a slab model of the tetragonal HfO2 (001) surface (P42/nmc, free-standing, 6 cation layers) (indexing cell 3.6 Å × 3.6 Å × 5.2 Å, HCl uptake of 1 per 25 Å² per side) was studied in one-shot HSE06 on r²SCAN+rVV10 orbitals and geometries (remark: not checked against measurements; the film left that phase as it relaxed, and what it became depends on the search; sensitive to the arrangement of H; the k-mesh can miss a band edge), where its ionisation energy (mean of both faces) equals 8.47 eV and its electron affinity (mean of both faces) equals 3.15 eV.